Computed values

- AlLiMg₂Se₄ (space group I4̄): PBEsol mean electron effective mass 0.20 electron masses
- Cu₂HgS₂Te₂Zr (space group C2), -2.25% [001] uniaxial strain: r2SCAN calculated band gap 0.45 eV
- NTi₂Tl (space group R3m): optPBE-vdW density of states within about 0.2 eV of the Fermi level 0.579 states/eV per atom, mean Fermi velocity 2.491 10⁵ m/s
- InPdPrPt (space group P6₃mc): r2SCAN+SOC net magnetic moment 0.58 μB per atom